Computed values

Task: estimate the optB88-vdW result for ordered Sr0.5Ca0.5RuSi0.25Ge0.75 (I4mm) (remark: doubtful: it includes the strain energy of another functional's geometry).
Answer: energy of mixing from SrCaRu2Ge2 and SrCaRu2Si2 in the P4mm structure -3.632 meV/atom

Task: estimate the DFT (LDA) result for Ag2Bi2SeSF4 (Amm2) (remark: doubtful: it relaxed to a cell whose proportions differ from the given one's by over 8%).
Answer: formation energy -1.30 eV per atom

Q: What does DFT-r2SCAN give for HgZn2S3 (C2)?
A: The density is 5.969 g/cm³, the mean distance to the nearest neighbour is 2.363 Å, the lattice constant a is 6.877 Å, the lattice constant b is 3.775 Å, the lattice constant c is 9.197 Å and the β of the conventional cell is 94.90 °.

Task: estimate the DFT-PBEsol result for ordered Cd0.25Hg0.25Zn0.5S (R3m).
Answer: lowest optical phonon at the zone centre (negative if imaginary) 26.87 cm⁻¹

Task: estimate the DFT-PBEsol result for MnAgZnIn (P4mm) (under uniaxial strain of -2.25% in the [110] direction, other dimensions fixed) (remark: doubtful: it relaxed to a cell whose proportions differ from the given one's by over 8%).
Answer: density of states within about 0.2 eV of the Fermi level 0.529 states/eV per atom, mean Fermi velocity 3.905 10⁵ m/s, spin polarisation near the Fermi level -8.88 %, largest spin moment on one atom 2.788 μB, energy relative to the unstrained cell 3.527 meV/atom and uniaxial stress, positive in tension -3.037 GPa

Q: What does MS-PBEl give for RaNaSF (P4/nmm)?
A: The calculated smallest direct gap is 3.498 eV.

Q: What does DD-RSH-CAM give for AlWN3 (Ama2)?
A: The calculated smallest direct gap is 3.550 eV.

Q: What does r2SCAN+D3(BJ) give for 1T-ZrS2 (P-3m1)?
A: The mean lattice thermal conductivity at 300 K is 13.41 W/(m K), the lattice thermal conductivity across the c axis at 300 K is 18.20 W/(m K), the lattice thermal conductivity along the c axis at 300 K is 3.826 W/(m K) and the mean lattice thermal conductivity at 300 K with a single isotope of each element is 13.63 W/(m K).
Measurements on it find a thermal conductivity of 2.22 W/(m K).